DFT results

crystal, space group, system, functional, VBM depth below vacuum [eV]
SnSSe, C2/m, "atomically thin sheet, 1 ML", r²SCAN+rVV10, 6.45